Computed values

Q: What does hybrid DFT (HSE06) give for ZnAu2SiTe4 (P-4, tetragonal)?
A: The computed band gap is 2.41 eV.

Q: What does r²SCAN0 give for ScInF6 (R-3, rhombohedral)?
A: The computed band gap is 9.82 eV.

Task: estimate the hybrid DFT (HSE06) result for Li2ZnF4 (Fd-3m).
Answer: computed band gap 7.57 eV

Q: What does HSE06+D3 give for (NO2)8(IF6)(PF6)7 (Pm) (no spin)?
A: The computed band gap is 3.51 eV.

Q: What does r²SCAN+rVV10 give for Li2Ga2Ge2Si8Se2S (P-3m1, trigonal)?
A: The computed band gap is 0.35 eV.

Task: estimate the DFT (r2SCAN) result for Ba7Al2Bi (Cmc2_1, orthorhombic).
Answer: computed band gap 0.11 eV

Task: estimate the HSE06+D3 result for Cd2(OH)SCl (R-3m, rhombohedral).
Answer: computed band gap 1.91 eV

Task: estimate the DFT (r2SCAN) result for K6Li5TlBa5Zn6GeF36 (Cm).
Answer: computed band gap 4.41 eV